{"compound": "ZrO2/SiO2 on Si(001)", "system": "Si atom (bonded to 4 Si at 2.37 to 2.40 Å; 6.7 Å from the defect's centre; 1.6 Å into the Si from the Si/SiO2 interface at the channel's upper face) at interstitial H (charge -1; 2.7 Å into the amorphous SiO2 from the SiO2/ZrO2 interface nearest the channel's upper face) in a stack", "method": "hybrid DFT (HSE06)", "remark": "one small model of the interface", "intrinsic-atomic-orbital (IAO) charge of Si (ground state) [e]": -0.18}
{"compound": "interstitial Ge in amorphous Ir45Ta55", "system": "relaxed from the largest voids, mean over sites", "method": "PBEsol on r2SCAN geometries", "remark": "the same calculation in r2SCAN missed its lab check; a learned potential made the glass; some hops end in hardly any well; single hops understate the barrier to diffusion", "barrier of the easiest single hop [eV]": 1.13}
{"compound": "cubic Y2O3", "space_group": "Ia-3", "system": "N on O's site next to a vacancy of Y, charge -1, spin 1/2, on the Y site with 6 O at a mean 2.28 Å, about C1 symmetry, nucleus: Y with 6 O at 2.22 to 2.37 Å, 3.31 Å from the atom with the most spin", "method": "DD-PBE0 on HSE06 geometries", "remark": "this charge is never the stable one", "net spin on the atom (in its Voronoi cell) [electrons]": 0.003}
{"compound": "α-quartz SiO2", "system": "Sn_Si–Zr_Si pair, charge +1, spin 1/2, about C1 symmetry", "method": "r2SCAN on HSE06 geometries", "net spin on all the O atoms [electrons]": 1.02, "net spin on all the Si atoms [electrons]": 0.00, "net spin on all the Sn atoms [electrons]": -0.01, "net spin on all the Zr atoms [electrons]": -0.01}
{"compound": "near-interfacial O_i defect in the a-SiO2/single-layer MoS2 heterostructure", "system": "0.1 Å into the monolayer MoS2 from interface 1, bonded to 1 S at charge 0, bonded to 1 S at charge -2", "method": "HSE06+D3(BJ)", "remark": "one site in one model; a charge may be bound only by the small cell", "net spin moment (charge state -1) [μB]": 1, "length of the O atom's shortest bond, to S (charge state -1) [Å]": 1.484, "intrinsic atomic orbital (IAO) charge of the O atom (charge state -1) [e]": -0.87, "largest Hirshfeld spin of one atom, on Mo (charge state -1) [μB]": 0.41}
{"compound": "fluorinated monoclinic HfO2(-111), with 18.3 F per nm²", "system": "surface F atom (bonded to 2 Hf; 0.2 Å below the adsorbate-free surface's top heavy atom) beside intact adsorbed ZrCp(NMe2)3, coverage 0.76 per nm²", "method": "r2SCAN ΔSCF on r2SCAN+rVV10 geometries", "remark": "its lab check passed, but had no case like this; the surface is metastable, as it has a lower form; partly dissociated, with a bond stretched by over 18%; a bond of the surface opens", "core-level F 1s binding energy (from the vacuum level of the adsorbate-free surface, calibrated to one measured line) [eV]": 692.58}
{"compound": "monoclinic ZrO2", "space_group": "P2_1/c, No. 14", "system": "point defect Cl_O, on the O site with 3 Zr neighbours at a mean 2.09 Å, net spin 0 μB at charge +3 and 1 μB at charge +2, in a metastable form at charge +2", "method": "DFT (r2SCAN)", "remark": "it has rearranged away from the named sites; the same atoms are lower as another defect; one charge is never the lowest (negative U); one charge would lose its carrier to a band; the host also self-traps holes; such energies were too low in their lab check", "vertical photoionization energy (hole release from charge +3) [eV]": 3.11}
{"compound": "bare θ-TaN(0001), ending in Ta", "system": "C atom (in C2H5O; bonded to 2 H, O and C) of reacted EtOH (split into C2H5O (on Ta) and H (on Ta)), coverage 1.12 per nm²", "method": "r2SCAN on r2SCAN+rVV10 geometries", "remark": "the surface is metastable, as it has a lower form; other products may be lower", "Bader charge of C (ground state) [e]": 0.40, "Bader charge of C (with the core hole, counting its charge) [e]": -0.66, "adsorbate's gain of Bader electrons with the core hole (which overstates the charge transfer)": 0.44}
{"compound": "a free-standing (110) film of 8 cation layers cut from monoclinic (P21/c) Hf0.5Zr0.5O2", "system": "Hf and Zr in alternate planes, with 3 HF taken up on each face per 38 Å² cell", "method": "r2SCAN+rVV10", "remark": "not checked against measurements; sensitive to the arrangement of H", "mean cation Bader charge in cation layer 7 (counted from the face with the higher vacuum level) [e]": 2.68, "mean cation Bader charge in cation layer 8 (counted from the face with the higher vacuum level) [e]": 2.71}
{"compound": "dissociation of MoF5* into MoF4* and F* on the Si-terminated Mo3Si(110) surface precovered with 17.7 Si atoms/nm²", "system": "1.35 nm² cell", "method": "rev-vdW-DF2", "remark": "this method puts whole depositions too far uphill; the surface itself rearranges; the search may have missed a lower arrangement of the layer", "reaction energy (each species adsorbed separately) [eV]": -0.53}
{"compound": "wurtzite GaN", "system": "Ca_Ga–Mn_Ga pair, charge +1, spin 1, about Cs symmetry, nucleus: Ga with 4 N at 1.92 to 2.02 Å, 3.17 Å from the atom with the most spin, mean of 2 alike", "method": "DD-PBE0 on HSE06 geometries", "remark": "the isotropic part lacks core polarization", "isotropic ⁶⁹Ga hyperfine coupling a [MHz]": 25.0, "axial ⁶⁹Ga hyperfine coupling b (A∥ = a + 2b) [MHz]": 2.05}
{"compound": "β-Si3N4", "system": "Mg_Si–O_i pair, charge -1, spin 1/2, about Cs symmetry, nucleus: Si with 4 N at 1.71 to 1.79 Å, 2.5 Å from the atom with the most spin, mean of 2 alike", "method": "PBEsol on HSE06 geometries", "remark": "the isotropic part lacks core polarization", "isotropic ²⁹Si hyperfine coupling a [MHz]": -4.21, "axial ²⁹Si hyperfine coupling b (A∥ = a + 2b) [MHz]": -2.19}
{"compound": "alpha-Al2O3", "system": "C_O–Y_Al pair, in its lowest form at each charge", "method": "DFT (r2SCAN)", "remark": "the supercell may bias an open shell's anisotropy; not checked against measurements", "lowest principal value of the elastic dipole (positive if it expands the crystal) (charge -1, Fermi level at the valence band top) [eV]": 19.5, "middle principal value of the elastic dipole (positive if it expands the crystal) (charge -1, Fermi level at the valence band top) [eV]": 37.2, "highest principal value of the elastic dipole (positive if it expands the crystal) (charge -1, Fermi level at the valence band top) [eV]": 40.8}
{"compound": "clean (110) face of SnO2 in the tetragonal rutile structure", "system": "etch step *OH + *OH → *O + H2O(g) (H2O forming from OH and a neighbouring OH; once the site has reacted with 2 HCl), 1.29 nm² cell", "method": "rev-vdW-DF2//r2SCAN+rVV10", "remark": "not checked against measurements; a better way to the gas may need less; sensitive to the slab's thickness", "desorption energy of the gaseous product [eV]": 1.75}
{"compound": "the reaction cod* + O* → cyclo[CCH2CH2CHCHCH2CH2CH]* + OH* on Ir(100)", "system": "cod: 1,5-cyclooctadiene", "method": "rev-vdW-DF2", "remark": "this method missed its lab check", "activation barrier from the separately adsorbed reactants [eV]": 0.75}
{"compound": "F/Ge(110) at a coverage of one F on every top-layer Ge atom", "system": "etch step (*Ge)GeF3 + HF(g) → *GeH + GeF4(g) (HF breaking the last Ge-Ge back bond; once the site has reacted with 2 F2), 1.36 nm² cell", "method": "RPBE//r2SCAN+rVV10", "remark": "r2SCAN+rVV10 missed its lab check on barriers; may include the relief of strain in an etched pit; other bonds change too", "reverse barrier (from the adsorbed products) [eV]": 3.20}
{"compound": "InP", "space_group": "P63mc", "system": "wurtzite structure, in shear on (0001) along [1-100], other stresses relaxed", "method": "DFT (PBEsol)", "remark": "not checked against measurements", "engineering shear strain at the peak stress [%]": 28}
{"compound": "aqueous oxidation of the Si-Si bond of SiH2(NH2)-SiH3 (a cluster model of silicon-rich nitride) by HO2⁻", "system": "3 further explicit waters, etchant at 1 mol/L, multistep oxidation", "method": "DLPNO-CCSD(T)/CBS//B3LYP-D4 plus ωB97M-V/SMD solvation", "remark": "this method missed its lab check", "Gibbs energy of the product complex relative to the separated reactants (25 °C) [kJ/mol]": -539.3}
{"compound": "TS2 for Si–Ge bond cleavage in Si(GeH3)(OH)2-GeH3 (SiGe cluster model) by aqueous OH⁻", "system": "no further explicit waters, etchant at 1 mol/L, associative path; at this point: Si-Ge breaks", "method": "ωB97M-V/SMD//B3LYP-D4", "Si-Ge Wiberg bond order (bond to the leaving group)": 0.50, "intrinsic atomic orbital charge on the central Si [e]": 1.41, "intrinsic atomic orbital charge on the leaving Ge [e]": -0.18}
{"compound": "gas-phase ligand exchange via proton transfer WBr5 + (CH3)2NNH2 → W(CH3N(CH3)NH)Br4 + HBr", "method": "transition-state theory with Eckart tunneling on ωB97M-V//ωB97X-D3(BJ)", "remark": "this method missed its lab check on rates; overstated, as the saddle lies below the reactants; strong spin-orbit coupling is left out", "log10 of the reaction probability per collision (100 °C, high-pressure limit)": -2.6, "log10 of the reaction probability per collision (200 °C, high-pressure limit)": -3.5, "log10 of the reaction probability per collision (300 °C, high-pressure limit)": -4.1, "log10 of the reaction probability per collision (400 °C, high-pressure limit)": -4.4}
{"compound": "Al", "space_group": "Fm-3m", "system": "randomly placed Cu atoms on Al sites, 12.0 per 100 lattice sites, atoms at rest, averaged over directions", "method": "PBEsol + Kubo-Greenwood", "residual resistivity [μΩ cm]": 6.6, "residual resistivity per defect concentration [μΩ cm per % of sites]": 0.55}
{"compound": "diamond cubic Si", "space_group": "Fd-3m", "system": "Pt on Si's site next to S on Si's site, charge +1, spin 1/2, about C1 symmetry, nucleus: Si with 4 Si at 2.35 to 2.37 Å, 5.92 Å from the atom with the most spin", "method": "DD-PBE0 on HSE06 geometries", "net spin on the atom (in its Voronoi cell) [electrons]": 0.028}
{"compound": "F-43m phase of AlAs with Se-for-As substitution at 6.25% of the As positions (doping level 1.4×10²¹ cm⁻³)", "system": "periodic array of neutral dopants, at the undoped r2SCAN lattice, no spin-orbit coupling", "method": "DFT (r2SCAN)", "remark": "the same calculation in HSE06 missed its lab check", "calculated change in the band gap on doping (between the host-like band edges) [eV]": 0.047}
{"compound": "polar o-phase HfO2 (Pca2_1) doped with Sr on 3.12% of cation sites, with 1.56% of the O sites vacant for charge compensation and a further 3.12% vacant uncompensated", "system": "stress-free, one quasi-random Hf31SrO61 cell", "method": "DFT (PBEsol)", "remark": "not checked against measurements", "lattice constant a [Å]": 5.238, "lattice constant b [Å]": 5.016, "lattice constant c [Å]": 5.050}